Computed values

With HSE06, we obtain for a W substitutional in Si (most favourable atomic arrangement for each defect charge) an acceptor level (0/−) above E_v of 1.08 eV, a dε(0/-1)/dP, referenced to the VBM of -10 meV/GPa and a pressure dependence of the (0/-1) level depth below E_C, d(E_C − E_T)/dP of -8 meV/GPa.
Calculations on La-doped wurtzite Al0.67Sc0.33N with La on 2.08% of cation sites (stress-free, single Al31Sc16LaN48 special quasirandom structure, collective polarization reversal through the hexagonal-BN-like intermediate) with r2SCAN+rVV10 (remark: this method missed its lab check; real films switch at far lower fields) yield an intrinsic coercive field from the maximum slope of the switching path, forward of 14.5 MV/cm and an ideal coercive field from the steepest point of the switching energy profile, backward of 14.5 MV/cm.
With CCSD(T)//ωB97X-D3(BJ), we obtain for the reaction MoH2F4(g) + e⁻ → MoHF4⁻(g) + H(g) (remark: not checked against measurements) a 0 K thermochemical threshold energy of -1.64 eV.
With r2SCAN, we obtain for a defect pair of a Ca-on-Hf substitution and a N-on-O substitution in m-HfO2 (charge state +2, 3-fold coordinated O site, C1 symmetry) a mean separation of the defect's nitrogen atom from 2 neighbouring oxygen atoms of 1.368 Å and a net μ_spin of 1 μB.
Calculations on an ordered monolayer of the carboxylic acid C13H26O2 (R-COOH → RCOO* + ½ H2, R = dodecyl) on bare Ag(111) surface with optB88-vdW on rev-vdW-DF2 geometries (remark: not checked against measurements; a small difference, which magnifies errors) yield a ΔE_rxn per additional molecule for a coverage change from 3.97 to 4.63 nm⁻² (exothermic if negative) of -1.5 eV and a ΔE_rxn per additional molecule for a coverage change from 4.63 to 5.56 nm⁻² (exothermic if negative) of -2.3 eV.
With r2SCAN, we obtain for Si on Ir's site in IrAl (Pm-3m) an Ω_rel (supercell size: 216 sites) of 2.4 Å3, a separation between the defect atom and its nearest Al neighbour of 2.61 Å and a Bader net charge of the silicon atom forming the defect of -0.91 e.
With harmonic transition-state theory on r2SCAN+rVV10//rev-vdW-DF2, we obtain for N2H4* dissociation to NH2NH* + H* on Br/Mo(110) with 3.6 Br atoms/nm² (simulation cell of 1.12 nm² in the surface plane) (remark: the same calculation in rev-vdW-DF2 missed its lab check on clean surfaces' barriers; any barrier to entering the layer is left out) a log10 of the reactive uptake coefficient at 300 °C, excluding site blocking by the layer of 0.0.
With harmonic transition-state theory on RPBE//rev-vdW-DF2, we obtain for the reaction Co(cyclo[CCHCHCHCH])* → Co* + cyclo[CCHCHCHCH]* on Co/Si-terminated CoSi(100) precovered with 15.4 Si per nm² (simulation cell of 1.17 nm² in the surface plane) (remark: the surface itself rearranges; the layer rearranges into a higher form than its reference, and a lower one may exist; the barrier may be too high, as the path starts above the reactants' lowest state; the saddle has no imaginary mode on a rigid slab) a log10 of the reverse reaction rate per site in s⁻¹ at unit coverages and 300 °C of -5.1.
Calculations on an O atom (bonded to 1 In, 2 Ga and 1 Zn; 3.96 Å from the defect) at an O vacancy holding one H (charge +1; as H on metal; the missing O was bonded to 1 In and 2 Ga; nearest metals Ga at 1.9 Å, In at 2.0 Å, Ga at 2.9 Å, In at 3.1 Å and Zn at 3.3 Å) in amorphous In-Ga-Zn oxide (In:Ga:Zn = 1:2:1) with r2SCAN (remark: such values missed their lab check; a learned potential made the glass; includes a lasting rearrangement of the glass) yield a ¹⁷O QCC (C_Q) of 4.38 MHz and an asymmetry η_Q of the quadrupole coupling tensor of 0.52.
With harmonic transition-state theory on RPBE//rev-vdW-DF2, we obtain for the reaction SiI2CH2CHCH2* → SiICH2CHCH2* + I* on Ni-terminated δ-Ni2Si(100) (axes b < a < c) a log10 k_f(200 °C) in s⁻¹ of 12.1, a log10 k_f(300 °C) in s⁻¹ of 12.1, a log10 k_f(400 °C) in s⁻¹ of 12.1 and a log10 of the reverse reaction rate per site in s⁻¹ at unit coverages and 300 °C of 9.2.
With r2SCAN, we obtain for an In atom (bonded to 5 O; to 6 O without the defect; 2.38 Å from the defect) at an O vacancy (charge +2; the missing O was bonded to 2 In, 1 Ga and 1 Zn; nearest metals Ga at 1.7 Å, Zn at 2.1 Å, In at 2.4 Å, In at 2.5 Å and In at 3.5 Å) in amorphous InGaZnO_x (In/Ga/Zn molar ratio 2/3/1) (remark: not checked against measurements; a learned potential made the glass; includes a lasting rearrangement of the glass; without the cell's charged background, about 0.2 eV higher per unit of positive charge; with the core hole its sign may differ) a ΔE_B(In 1s, initial state) with respect to the pristine-film In average of 0.15 eV and a change in the atom's initial-state In 1s binding energy on introducing the defect of 0.26 eV.
With rev-vdW-DF2, we obtain for cyclo-[CH(SiCl)CHCHCHCH] on Si-terminated Mo3Si(110) a r_max(C–C), adsorbate-internal bonds of 1.55 Å.
Calculations on Mn at the Σ9 (114)[1-10] symmetric tilt grain boundary in fcc Cu (substituting for Cu, 3.69 solute atoms per nm²) with LDA + Landauer transport (remark: the same calculation in r2SCAN missed its lab check on pure metals' clean boundaries; a lower structure may exist; what a magnetic solute adds depends strongly on the functional; may not be converged) yield a spin-up RA product of 0.299 fΩ m² and an AR_↓ of 0.714 fΩ m².
Calculations on an unsupported 8-cation-layer Hf0.5Zr0.5O2 (011) slab cleaved from the monoclinic P21/c phase (alternating Hf and Zr planes, +1.5% biaxial strain, clean surfaces) with r2SCAN+rVV10 (remark: not checked against measurements) yield an effective coordination number (ECN) in cation layer 1, counting from the face with higher E_vac of 5.1, an effective coordination number (ECN) in cation layer 2, counting from the face with higher E_vac of 6.4, an effective coordination number (ECN) in cation layer 3, counting from the face with higher E_vac of 6.7, an effective coordination number (ECN) in cation layer 4, counting from the face with higher E_vac of 6.7, an effective coordination number (ECN) in cation layer 5, counting from the face with higher E_vac of 6.7 and an effective coordination number (ECN) in cation layer 6, counting from the face with higher E_vac of 6.7.
With HSE06, we obtain for interstitial W in wurtzite GaN (P63mc) (net spin 1 μB at charge +3 and 2 μB at charge +2, in a metastable form at charge +2) (remark: from an extrapolated curve; such barriers missed their lab check, and real ones can be far lower) a classical barrier to electron trapping by the defect in charge state +3, from configuration-coordinate curves of 0.19 eV and a classical hole-capture energy barrier from the crossing of the configuration-coordinate curves, initial charge +2 of 0.72 eV.
With r2SCAN-D4//ωB97X-D3(BJ), we obtain for the gas-phase dissociative electron attachment e⁻ + Si(vinyl)F → SiF⁻ + C2H3 (remark: not checked against measurements) a 0 K thermochemical threshold energy of 2.41 eV.
With PBEsol + Boltzmann transport with a constant mean free path, we obtain for Cs5Hg19 (I4/m, #87) (relaxed using the r2SCAN functional) (remark: the same calculation in r2SCAN missed its lab check) a low-field ordinary Hall constant at 295 K for a field applied along the a direction (positive if hole-like) of -31.0 ×10⁻¹⁰ m³/C, an ordinary Hall resistivity per unit field ρ_H/B at 295 K for weak B along c (negative for electron-like conduction) of -18.4 ×10⁻¹⁰ m³/C and an orientationally averaged weak-field ordinary Hall coefficient at 295 K of -26.8 ×10⁻¹⁰ m³/C.
Calculations on gaseous YH(vinyl)2 (name: hydridodivinylyttrium) with binary-encounter-Bethe (BEB) theory on Hartree-Fock orbitals with an ωB97M-V threshold (remark: not checked against measurements; Hartree-Fock's electronic state may differ from DFT's) yield an electron-impact ionisation rate coefficient for Maxwellian electrons at kT = 2 eV of 7e-16 m³/s, an electron-impact ionisation rate coefficient for Maxwellian electrons at kT = 3 eV of 4.8e-15 m³/s, an electron-impact ionisation rate coefficient for Maxwellian electrons at kT = 5 eV of 2.7e-14 m³/s and an electron-impact ionisation rate coefficient for Maxwellian electrons at kT = 10 eV of 1.2e-13 m³/s.
With HSE06, we obtain for O on P's site next to a vacancy of Ga in zinc-blende GaP (F-43m) (in its lowest form at each charge) (remark: not checked against measurements) a trace of the relaxation volume tensor for q = -1, E_F at the VBM of -22.5 Å3, a relaxation volume (charge state -1, electron reservoir at the CBM) of -19.4 Å3, a min. slope of formation energy vs. (001) biaxial tensile strain across orientational variants of the defect, q = -1, E_F = VBM of 111 meV/%, a largest (most positive) strain derivative of the formation energy among defect orientations, (001) biaxial tension, charge state -1, Fermi level at the valence band maximum of 156 meV/%, a dE_f/dε for uniaxial stress ∥ [110] (ε > 0 in tension, q = -1, E_F = E_VBM, min. over orientations) of 27 meV/% and a maximum strain derivative of the defect formation energy over orientations, uniaxial tension along [110], charge state -1, Fermi level at the VBM of 125 meV/%.
Calculations on SiH3(NEt2) adsorbed on bare Ge(100), with buckled dimers (p(2×2)) (coverage 0.78 per nm², intact) with RPBE-D3//r2SCAN+rVV10 (remark: the same calculation in r2SCAN+rVV10 missed its lab check) yield an energy of adsorption, negative when adsorption is favorable of -0.92 eV.
With optB88-vdW//rev-vdW-DF2, we obtain for η2-CuAl (remark: not checked against measurements) a free energy of formation at 200 °C from harmonic phonons of -0.219 eV per atom, a free energy of formation at 300 °C from harmonic phonons of -0.218 eV per atom and a free energy of formation at 400 °C from harmonic phonons of -0.217 eV per atom.
Calculations on a threefold-coordinated As with a dangling bond (bonded to one Al, one Ga and one In) near the interface of Al2O3 on As-terminated (001) In0.5Ga0.5As (1.0 Å into the In0.5Ga0.5As from interface 2, the lower As-terminated (001) face of In0.5Ga0.5As against Al2O3, total charge 0, reaction: As-H + H2O → As-OH + H2) with RPBE (remark: one path at one site in one model; an end point may not be fully relaxed; the end is hardly a minimum; the path dips below its start; not checked against measurements) yield an energy of reaction (final minus initial state) of 0.83 eV.
With ωB97M-V/SMD//B3LYP-D4 with 12 explicit outer waters and a learned potential's vibrations, we obtain for the aqueous conversion of [B(C4H4O6)(OH)2]⁻ (tetrahedral, singlet, ligand bound by 1 alcohol O and 1 carboxyl O, protonated at alcohol O and carboxyl O) to [B(C4H3O6)(OH)(H2O)]⁻ (tetrahedral, singlet, ligand bound by 1 alcohol O and 1 carboxyl O, protonated at alcohol O) (balanced by liquid water; ligand, in any protonation state: L-tartrate) (remark: not checked against measurements; unsure by about 10 kJ/mol) a standard Gibbs energy change (ΔG°, 25 °C) of 3.0 kJ mol⁻¹.
With ωB97M-V/SMD//B3LYP-D4, we obtain for the reaction in which H2O2 in water oxidizes the germanium–silicon bond of the SiGe model cluster GeH2(SiH3)-SiH3 (extra explicit H2O: 3, etchant: 1 mol/L, reaction type: multistep oxidation) (remark: this method missed its lab check) a relative Gibbs energy of the pre-reactive complex (25 °C, separated reactants as zero) of 29.4 kJ mol⁻¹, a ΔG of the pre-cleavage intermediate measured from the separated reactants at 25 °C of 104.5 kJ mol⁻¹, a Gibbs energy of the second transition state relative to the separated reactants (Ge-O forms, Ge-Si breaks, O-O breaks and 2 H transfers, 25 °C) of 131.7 kJ/mol and a relative free energy of the product complex (PC) at 25 °C, with the sum of the isolated reactants set to zero of -397.7 kJ mol⁻¹.